First-principles data

- monoclinic Ba4Fe6WO16 in C2, no. 5: PBE+U E_f -2.29 eV atom⁻¹